When the (0001) surface of trigonal Na3InCl6 (P-31c) (6.2 Å film) is calculated with DFT-LDA, the electron affinity χ is 3.18 eV.
When the (100) surface of Ag2Cl3Na (I4/mmm) (slab thickness = 3.9 Å) is calculated with AM05, the electron affinity χ is 3.11 eV.